At the HSE06 level, boron substituting for hafnium in monoclinic hafnium(IV) oxide (charge 0, spin 1/2, about C1 symmetry, nucleus: Hf with 7 O at 2.03 to 2.20 Å, 2.18 Å from the atom with the most spin) (remark: the isotropic part lacks core polarization) shows a principal component of A(¹⁷⁷Hf) with the smallest absolute value of -21.4 MHz, a principal component of A(¹⁷⁷Hf) with the second-largest magnitude of -22.8 MHz and a ¹⁷⁷Hf A-tensor eigenvalue of largest magnitude of -24.3 MHz.